Calculated properties

| Formula | Symmetry | System | Theory | Remark | Result |
|---|---|---|---|---|---|
| tetragonal Cu2ZnGeSe4 (copper zinc germanium selenide) | I-4, No. 82 | - | DFT-r2SCAN | - | hole conductivity effective mass (directional harmonic mean) 0.151 mₑ |
| cubic PdPtZrMg (1 1 0) | F-43m, No. 216 | t_film = 6.9 Å | DFT-r2SCAN | - | E_vac − EF 4.06 eV |
| monoclinic ordered Ba0.5Sr1.5Zn | C2/m, No. 12 | - | DFT-HSE06 | - | DOS within ~0.4 eV of EF 0.962 states/eV per atom |
| rhombohedral PbZnF6 (10-10) | R-3, No. 148 | t_film = 7.6 Å | sX-LDA | doubtful: it includes the strain energy of another functional's geometry | surface energy 0.81 J/m^2 |
| monoclinic ordered GaTe0.125Se0.375S0.5 | Pm, No. 6 | - | GW (G0W0 from r²SCAN) | - | calculated largest gap near EF 2.083 eV; calculated E_LUMO − E_HOMO 2.083 eV |
| hexagonal Rh3Ti | P63/mmc, No. 194 | Ru replacing Rh (RuRh), sublattice concentration 1/18 | DFT-HSE06 | - | DOS within ~0.4 eV of EF 0.586 states/eV per atom |
| monoclinic In8N5P3 | Pm, No. 6 | neutral H in an interstitial position (H_i), cell size N_atoms = 32 | DFT-r2SCAN | - | DOS within ~0.4 eV of EF 0.077 states/eV per atom |
| HfTa6Mo2 | C2/m | (001) surface, 9.4 Å film | r²SCAN+SOC | doubtful: it includes the strain energy of another functional's geometry | surface energy 2.78 J/m^2 |
| trigonal PtSeTe | P-3m1, No. 164 | - | rev-vdW-DF2 | - | heat of formation -0.35 eV per atom |
| WMoGe2Si2 | Amm2 | (010) surface, 9.2 Å film | DFT-HSE06 | doubtful | DOS within ~0.2 eV of EF 0.321 states/eV per atom |
| tetragonal Ti4HfN4 | I4/m, No. 87 | neutral interstitial Ti (Ti_i), cell size N_atoms = 36 | DFT-HSE06 | - | DOS within ~0.4 eV of EF 0.367 states/eV per atom |
| cubic GaAgMgCa | F-43m, No. 216 | - | DFT-HSE06 | - | DOS within ~0.2 eV of EF 0.403 states/eV per atom; average Fermi velocity 8.284 10⁵ m/s |
| orthorhombic ordered Zr3Se0.5S1.5 | Amm2, No. 38 | - | PET-MAD-S 1.6 (machine-learned potential) | - | Voigt–Reuss–Hill shear modulus 45.08 GPa; Hill-averaged Young's modulus 111.4 GPa; maximum zone-centre vibrational frequency of the computational cell 299.9 cm⁻¹; Zr3Se2–Zr3S2 mixing energy (I4/mmm endmembers as reference) 12.81 meV per atom; VRH Poisson's ratio 0.236; polycrystalline longitudinal sound velocity 4.710 km/s |
| rhombohedral SrAsH | R3m, No. 160 | neutral As monovacancy (VAs), pure-element reservoirs, 36-atom supercell | DFT-HSE06 | doubtful: it includes the strain energy of another functional's geometry | formation energy E_f 2.45 eV |
| orthorhombic ZrCaN2 | Imma, No. 74 | - | DFT-PBEsol | - | volume per atom 12.8 A^3/atom |
| trigonal ordered WSe1.5Te0.5 | P3m1, No. 156 | Sb replacing Te (SbTe) (site 2 of 2), 16.7% Sb-doped | DFT-r2SCAN | - | calculated largest gap near EF 0.936 eV; calculated E_LUMO − E_HOMO 0.000 eV |